{"formula": "monolayer Ga2SeTe2 in the α-In2Se3 structure with atomic sequence Se–Ga–Te–Ga–Te from bottom to top", "case": "the polar form is the one with its fourfold metal below, lowest form kept from a search in a 1×2 cell, on the polar form's lattice, space group P1", "xc": "r2SCAN+rVV10", "remark": "not checked against measurements; rough, as the gap is nearly or fully closed; the polar form is unstable; only roughly relaxed, and may have returned to the polar or another known form", "magnitude of the dipole potential step across it [V]": 1.18, "thickness between the outermost atomic planes [Å]": 7.23}